DFT results

We ran optB88-vdW//rev-vdW-DF2 on the step Al(C2H5)Cl* → AlCl* + C2H5* on the θ phase of CuAl2, (101) facet, Al/Cu-terminated (remark: this method puts whole depositions too far uphill) and found that its reaction energy with each species adsorbed separately is 0.15 eV.
We ran RPBE on r2SCAN geometries on substitutional vanadium on an tungsten site in a-W39Si23N38 (mean across local environments, one per site) (remark: not checked against measurements; a learned potential made the glass; sites were chosen for an easy hop of the host's atom) and found that its E_b(solute–V_W), neighbouring pair, positive for attraction is -0.19 eV, its vacancy-mediated migration barrier into an adjacent W vacancy is 0.87 eV and its relative activation energy for vacancy hopping vs W (barrier difference less binding) is -0.23 eV.
When the reaction CH3OH* → CH3* + OH* on Rh(111) precovered with 1.3 hfac per nm² (1.57 nm² cell, hfac: hexafluoroacetylacetonate) is calculated with r2SCAN+rVV10//rev-vdW-DF2 (remark: not checked against measurements; the slab's lower magnetic state isn't used), the reaction energy with each species adsorbed separately is -0.15 eV.
We ran DFT (r2SCAN) on an O atom (bonded to 1 In and 3 Zn; 3.09 Å from the defect) at an O vacancy holding two H (charge +2; as one H on metal and a hydroxyl; the missing O was bonded to 4 Zn; nearest metals Zn at 1.7 Å, Zn at 2.0 Å, Zn at 2.2 Å, Zn at 2.6 Å and In at 3.1 Å) in amorphous In-Zn oxide (In:Zn = 1:5) (remark: such values missed their lab check; a learned potential made the glass; includes a lasting rearrangement of the glass) and found that its C_Q(¹⁷O) is 2.48 MHz and its quadrupolar asymmetry is 0.37.
We ran DFT (r2SCAN) on V_N near the Si3N4/Si(111) interface (a-Si3N4 side, 1.2 Å from interface 1, site with 3 Si nearest neighbors) (remark: one site in one model; one charge is only metastable; the defect moves or rebonds away from this site; the same calculation in HSE06 missed its lab check) and found that its +1/0 CTL with respect to the VBM of Si is 1.29 eV.
When the surface reaction Rh(CH2CHCH2)(CO)* → Rh(CH2CHCH2)* + CO* on the (011) face of MnP-type RhSi (lattice axes ordered b < a < c) with Si termination and 15.2 preadsorbed Si per nm² (1.58 nm² of surface per periodic cell) is calculated with harmonic transition-state theory on r2SCAN+rVV10//rev-vdW-DF2 (remark: the same calculation in rev-vdW-DF2 missed its lab check on clean surfaces' barriers; the surface itself rearranges), the log10 of the forward rate constant in s⁻¹ at 200 °C is 9.0, the log10 of the forward rate constant in s⁻¹ at 300 °C is 9.9, the log10 of the forward rate constant in s⁻¹ at 400 °C is 10.4 and the log10 of the reverse reaction rate per site in s⁻¹ at unit coverages and 300 °C is 8.6.
When a Zn atom (neighbours O at 1.97, 2.00 and 2.03 Å; H at 1.64 Å; nearest metal Zn at 2.97 Å; 1.64 Å from the defect) at interstitial H (charge -1; as H on metal; nearest metals Zn at 1.6 Å, Zn at 1.8 Å, Zn at 2.9 Å, In at 2.9 Å and In at 3.1 Å) in amorphous In-Zn oxide (In:Zn = 2:1) is calculated with LAK ΔSCF on r2SCAN geometries (remark: not checked against measurements; a learned potential made the glass; usually not the lowest form at this charge; without the cell's charged background, about 0.2 eV higher per unit of positive charge), the Zn 2p core-level binding energy shift relative to the Zn average in the defect-free film is 0.35 eV.
We ran DFT (PBEsol) on the band of the Hf-Cl stretch of Cl bonded to Hf (mixed with the skeletal bend at Hf bonded to two Cl and three O; 2 modes per cell) at the reacting site before the step (O)2HfCl2* + H2O → (O)2HfCl(OH)* + HCl (earlier: HfCl4 binds at O-H and loses Cl as HCl, then the grafted group loses Cl as HCl to another O-H) on hydroxylated monoclinic HfO2(-111) with terminal and bridging OH densities of 2.3 and 2.3 nm⁻² respectively (cell covering 1.3 square nanometres) (remark: such values missed their lab check in r2SCAN+rVV10; less sure, as it couples to atoms that were held) and found that its harmonic vibrational frequency (intensity-weighted average) is 376 cm^-1.